Computed values

crystal & space group & functional & result \\
\hline
rhombohedral zinc hexafluorostannate & R-3 & PBE0 & theoretical direct band gap 7.11 eV; crystal density 4.26 g cm⁻³; decomposition energy (negative if stable) -92 meV per atom \\
rhombohedral Lu3Y2AgAu4 & R-3m & r2SCAN & E_f -0.8 eV atom⁻¹ \\